crystal & case & functional & remark & result \\
\hline
methylated amorphous SiO2 (a model of SiOCH), with 2.8 Si-CH3 and 1.4 OH per nm² & reaction O-H* + CoCp(CO)2 → O-Co(CO)2* + CpH (CoCp(CO)2 = dicarbonyl(cyclopentadienyl)cobalt), 1.45 nm² cell & HSE06-D3(BJ)//r²SCAN+rVV10 & r2SCAN+rVV10 missed its lab check on barriers; one patch of a glass that a learned potential made; the slab may have a lower form & activation barrier (from the adsorbed state) 1.87 eV; transition-state energy (relative to the separated reactants) 1.05 eV \\
wurtzite CoO(0001) with 5.7 bridging OH per nm² (a model of cobalt's native oxide) & reaction MoCl5 → MoCl4* + Cl* at a full inhibitor layer of butanethiol (bound by BuSH + OH* → C4H9S* + H2O; 5.7 per nm²), 1.40 nm² cell & optB88-vdW//r²SCAN+rVV10 & not checked against measurements; a higher saddle may lie on the way; a surface atom is drawn up, over an unknown barrier; from a constrained structure, not a true saddle; its electronic state is in doubt; the top may be a constrained point on the way into the layer; this method nearly closes the oxide's gap & transition-state energy (relative to the separated reactants) 1.52 eV; shift of the transition-state energy by the inhibitor (inhibited less uninhibited surface, each at its best site) 5.48 eV \\